We ran HSE06 on r2SCAN geometries on an In atom (neighbours O at 2.09, 2.14, 2.16, 2.22 and 2.24 Å; nearest metal In at 3.30 Å; 4.43 Å from the defect) at an O vacancy (charge +1; the missing O was bonded to 1 In, 1 Ga and 1 Zn; nearest metals Zn at 1.7 Å, Ga at 1.9 Å, In at 2.7 Å, Zn at 3.3 Å and Zn at 3.3 Å) in non-crystalline In–Ga–Zn oxide with [In]:[Ga]:[Zn] = 5:1:6 (remark: a learned potential made the glass; it may ionize in a larger cell; this form is never the stable one in HSE06) and found that its net s spin on the atom (in its PAW sphere) is 0.003 electrons, its net p spin on the atom (in its PAW sphere) is 0.001 electrons and its net d spin on the atom (in its PAW sphere) is 0.000 electrons.